Computed values

At the HSE06@PBE level, the (11-20) face of ordered Na₁.₅Li₁.₅Sb (space group P3m1) (film thickness 7.6 Å) shows a calculated min. direct gap of 1.234 eV. At the PBE+D3(BJ) level, a 2D form of ZrSnS₂Se₂ (space group Pm) (1 ML) (remark: doubtful) shows a work function Φ of 5.98 eV. At the PBE level, ordered PdGe₀.₅Si₀.₅ (space group Pmma) shows an a of 4.899 Å, a lattice parameter b of 4.900 Å, a unit-cell parameter c of 5.114 Å, a volumetric mass density of 8.484 g/cc, a ⟨dNN⟩ of 2.550 Å and a shortest interatomic distance of 2.543 Å. At the SCAN level, Hg at the Al position (Hg_{Al}) (site 2 of 2) in D022 TiAl₃ (1 out of 27) shows a near-Fermi-level density of states (DOS, window half-width ≈ 0.4 eV) of 0.456 states/eV per atom. At the PET-OMat-S (machine-learned potential) level, a neutral missing In atom (v_{In}) (next to 3 As and 1 P) in CuPt-ordered InP₀.₅As₀.₅ (space group R3m) (28-atom simulation cell, with respect to the elemental phases) shows a formation energy E_f of 3.25 eV. At the PBEsol level, MnSiSb₂ (space group P3m1) shows a V/N of 26.5 Å3/atom. At the rev-vdW-DF2 level, a neutral missing S atom (v_{S}) (site 2 of 2) in Pt₂S₂SeTe (space group P3m1) (24-atom simulation cell, with respect to the elemental phases) shows a formation energy E_f of 1.89 eV. At the optB86b-vdW level, a 2D form of 1T-TiSe₂ (space group P-3m1) (3 layers thick) shows a near-Fermi-level density of states (DOS, window half-width ≈ 0.2 eV) of 0.296 states/eV per atom.